formula & space group & system & functional & remark & result \\
\hline
c-Si & - & Ga_Si-C_i pair, charge -1, Cs symmetry, local vibrational mode: the highest of 3 & RPBE at r2SCAN's lattice & - & harmonic frequency calculated in the 64-atom host supercell with one k-point 1064 1/cm \\
alpha-quartz SiO2 & P3221 & interstitial Cu, net spin 1 μB at charge 0 and 0 μB at charge -1, in a metastable form at charge -1 & HISS & one charge is never the lowest (negative U); such values missed their lab check & luminescence band width at 0 K for capture of a hole by the defect with charge -1 0.65 eV \\
gaseous MoCl4 & - & 10 Pa in 100 Pa N2 & unimolecular rate theory on PBE0-D3(BJ) & the same calculation in ωB97M-V missed its lab check on main-group rates & upper-limit log10 k_tot (k_tot in s⁻¹), single-step unimolecular dissociation, all channels, 100 °C -29.8; upper-limit log10 k_tot (k_tot in s⁻¹), single-step unimolecular dissociation, all channels, 200 °C -20.2; upper-limit log10 k_tot (k_tot in s⁻¹), single-step unimolecular dissociation, all channels, 300 °C -14.2; upper-limit log10 k_tot (k_tot in s⁻¹), single-step unimolecular dissociation, all channels, 400 °C -10.1; conservative (lower-bound) decomposition temperature, total one-step unimolecular rate of 0.01 s⁻¹ 790 °C \\
the aqueous equilibrium [Zn(NH3)2(H2O)4]²⁺ + NH3 ⇌ [Zn(NH3)3(H2O)3]²⁺ + H2O & - & - & ωB97M-V/SMD//B3LYP-D4 with 12 explicit outer waters & this method missed its lab check; the method's mean absolute error on like measurements is 1.8 log units & log10 of the association constant at 25 °C 2.9; standard Gibbs energy of reaction (Δ_rG°) at 25 °C -16.4 kJ mol⁻¹ \\
InGaZnO4 in a low-density amorphous state at 5.24 g/cm³ & - & Ga atom (bonded to 5 O at 1.85 to 2.15 Å), non-defective cell, melt-quench realization 2 & DFT (r2SCAN) & such values missed their lab check; a learned potential made the glass & NQCC C_Q for Ga-71 -17.3 MHz; electric field gradient asymmetry parameter 0.39 \\
clean Cu(111) & - & O atom (bonded to H and C, and to Cu of the surface) of intact adsorbed ethylene glycol, adsorbed at a surface density of 1.14 × 10¹⁴ per cm² & r2SCAN+rVV10 & - & r(O-H) 0.97 Å; r(O-C) 1.44 Å; O–Cu bond length to the surface 2.14 Å; vertical position with respect to the top non-H surface atom prior to adsorption 2.2 Å \\
otherwise H-covered 4H-SiC(0001) with bilayer steps & - & reaction SiH2(g) → SiH2* (addition to dangling bonds; the Si atom bridges the two sites) at two neighbouring atoms of a step's edge (bare C and bare C), 2.62 nm² cell & HSE06-D3(BJ)//r2SCAN+rVV10 & r2SCAN+rVV10 missed its lab check on barriers; a lower path may exist; a spin crossing wasn't calculated; a structure isn't fully relaxed & transition state energy with respect to the isolated reactants -3.96 eV \\
the reaction TiCpCl3* → TiCl3* + (Cp)* on Al-terminated Al3Ti(110) & - & - & rev-vdW-DF2 & this method puts whole depositions too far uphill & ΔE_rxn (species adsorbed separately) -0.35 eV \\
diffusion of the Al vacancy along the Σ9 (221)[1-10] symmetric tilt grain boundary in CsCl-type NiAl & - & - & DFT (PBEsol) & not checked against measurements & defect segregation energy with respect to bulk NiAl (negative = bound) -0.28 eV \\
gas-phase reaction Hf(CH3)2Cp2 + SiH(NH2)3 → HfH(CH3)Cp2 + Si(CH3)(NH2)3 & - & second reactant: a molecular model of a hydride on nitride; surface modeled: silicon nitride & r2SCAN-D4//ωB97X-D3(BJ) & not checked against measurements & reaction enthalpy ΔH_r (298 K) -19.0 kJ mol⁻¹ \\
Sn-doped 3C-SiC (F-43m) with 3.7% of the C sites substituted (1.8×10²¹ cm⁻³) & - & without spin-orbit coupling, periodic arrangement of neutral dopant atoms, undoped bulk r2SCAN cell dimensions & DFT (r2SCAN) & not checked against measurements; the valence band edge is ill-defined & doping-induced shift of the lowest sublevel of the split valence band edge -0.283 eV; spectral weight of the lowest sublevel of the split valence band edge 74 %; dopant-induced energy shift of the second-lowest-lying state split from the valence-band edge 1.462 eV; share of the valence-band-edge spectral weight in the second-lowest split level 19 % \\
pristine TiN(100) & - & reaction Mo(C6H6)2 → C12H11Mo* + H* (by C-H scission, on the surface's metal atoms) at a full inhibitor layer of acetylacetone (enol) (bound by Hacac → C5H7O2* + ½ H2; 3.4 per nm²), less one molecule per cell,, surface cell area 1.78 nm² & r2SCAN+rVV10 & not checked against measurements; a structure isn't fully relaxed; from a constrained structure, not a true saddle & TS energy relative to separated reactants 2.51 eV; increase in TS energy caused by the inhibitor, relative to the uninhibited surface, each at its best site 2.18 eV \\
CH3C adsorbed on Rh(111) & - & - & r2SCAN+rVV10//rev-vdW-DF2 & the same calculation in rev-vdW-DF2 missed its lab check; the slab's lower magnetic state isn't used & formation energy w.r.t. CH4(g) + H2(g) 0.91 eV \\
NH3-aided aqueous reaction of water with the Al2O3 model cluster Al(OH)2(H2O)-OAl(OH)2(H2O) that breaks the Al–O bond & - & microsolvated by 3 additional H2O, c(etchant) = 1 mol/L, bond hydrolysis & ωB97M-V/C-PCM//B3LYP-D4 & this method missed its lab check; the metal has fewer neighbors than in many solids, so may react far more easily than its film; the metal may hold too few waters; ωB97M-V's barriers on metals are below measured ones; forms with a further bridge, which can be much lower, were left out & Gibbs free energy of activation ΔG‡ at 25 °C for the greatest climb from the reactants or any previously reached minimum 34.9 kJ mol⁻¹; log10 of the reaction rate per bond in 1/s from the Eyring equation at 25 °C with 1 M etchant 6.7 \\
a-HfO2 (6.7 OH/nm²) & - & reaction [C2H3O2]* + Hf(NEtMe)4 → NEtMe* + [C2H3O2]Hf(NEtMe)3* (Hf(NEtMe)4 = tetrakis(ethylmethylamido)hafnium) at a full inhibitor layer of acetic acid (bound by AcOH + OH* → C2H3O2* + H2O; 6.7 per nm²), less one molecule per cell,, surface cell area 1.19 nm² & rev-vdW-DF2//r2SCAN+rVV10 & not checked against measurements; an unconfirmed saddle; crowded by its periodic images; one patch of a glass that a learned potential made & activation energy E_a referenced to the adsorbed state 1.93 eV \\
gas-phase reaction SiBr4 + HCOOH → SiBr3OCHO + HBr & - & - & r2SCAN-D4//ωB97X-D3(BJ) & the same calculation in ωB97M-V missed its lab check on activation energies; part of the path wasn't followed, so the barrier may be higher & 298 K activation enthalpy for the singlet channel measured from the separated-reactant asymptote 61.3 kJ mol⁻¹ \\
Ca2Ag7 & Cmcm & r2SCAN structure, axes b < a < c & LAK + Boltzmann transport with a constant mean free path & the same calculation in r2SCAN missed its lab check & ordinary low-field Hall coefficient R_H for B ∥ a at 295 K (negative for electrons) 4.40 ×10⁻¹⁰ m³/C; normal Hall coefficient at 295 K (low field along b, negative for n-type conduction) 3.38 ×10⁻¹⁰ m³/C; 295 K low-field ordinary Hall coefficient (B along c, electrons negative, holes positive) 4.14 ×10⁻¹⁰ m³/C; 295 K ordinary Hall coeff. (low field, avg. over directions, − for electrons, + for holes) 3.97 ×10⁻¹⁰ m³/C \\
P6_3mc ZnO with a substitutional H_O concentration of 8.8×10²⁰ cm⁻³ (2.08% of O sites) & - & neutral dopants in a periodic supercell, lattice constants fixed at the undoped r2SCAN values, 3m site symmetry, without SOC & DFT (r2SCAN) & the same calculation in HSE06 missed its lab check; another form is close in energy, and other methods may prefer it & calculated band gap change of the undoped host at the same electron concentration in a jellium background -0.018 eV; shift of the absorption edge to higher energy in the dopant-free host with the same number of extra electrons in jellium 1.162 eV; optical effective mass of the undoped host with the same number of electrons added in a jellium background 0.437 m0; intraband plasma frequency of the pure host at equal electron doping with a homogeneous neutralizing background 1.67 eV \\
chlorine-on-oxygen substitutional defect in amorphous indium-gallium-zinc oxide (In:Ga:Zn molar ratio of 2:3:1) & - & where the host O had bonds of 1.83 Å to Ga and 2.01 and 2.33 Å to In, Fermi level at the bottom of the conduction band, with respect to 1/2 Cl2 and 1/2 O2 & HSE06 (relaxed in HSE06) & a learned potential made the glass; not checked against measurements; one site in one model & ΔE_f (charge +1) 2.43 eV \\
one Ta atom on a substrate-free GaSe single layer with an isolated Se vacancy in the uppermost Se plane & - & - & RPBE on r2SCAN+rVV10 geometries & not checked against measurements; the atom pulls one of the sheet's from its place; leaving the opening costs more & ΔE‡ for passage through the sheet from the most stable site 1.96 eV \\
the reaction cyclo[C(CHCH3)CHCH(O)CHCH]* + O* → cyclo[C(CCH3)CHCH(O)CHCH]* + OH* on Ru(10-11) & - & - & r2SCAN+rVV10//rev-vdW-DF2 & not checked against measurements & ΔE_rxn (species adsorbed separately) 0.35 eV \\
gaseous bis(cyclopentadienyl)dihydridotungsten (WCp2H2) & - & W atom (bonded to 2 H and 10 C), free gas-phase molecule & HSE06 ΔSCF on r2SCAN+rVV10 geometries & its lab check passed, but lacked some of these elements; less sure for a transition metal in a compound & W 4f7/2 BE shift from W with 6 bonded F neighbors in WF6 vapor -9.48 eV \\
a-Al2O3 (7.2 OH/nm²) & - & C atom (bonded to 3 H and C; 0.6 Å above the adsorbate-free surface's top heavy atom) of intact adsorbed acetylacetone (enol), adsorbed at a surface density of 0.90 × 10¹⁴ per cm² & HSE06 ΔSCF on r2SCAN+rVV10 geometries & not checked against measurements; one small patch, and a learned potential made the glass; the surface is metastable, as it has a lower form & shift in carbon 1s binding energy from that of carbon bonded to 3 H and one C and lying 1.49 Å from its heavy neighbour in gaseous acetylacetone (Hacac) -0.78 eV \\
abstraction reaction MoCl4 + CH3 → MoCl3 + CH3Cl in the gas phase & - & - & transition-state theory with Eckart tunneling on PBE0-D3(BJ)//ωB97X-D3(BJ) & not checked against measurements & decadic logarithm of the reaction rate constant in cm³ per molecule per second at 100 °C in the high-pressure limit -15.8; decadic logarithm of the reaction rate constant in cm³ per molecule per second at 200 °C in the high-pressure limit -15.1; decadic logarithm of the reaction rate constant in cm³ per molecule per second at 300 °C in the high-pressure limit -14.6; decadic logarithm of the reaction rate constant in cm³ per molecule per second at 400 °C in the high-pressure limit -14.2 \\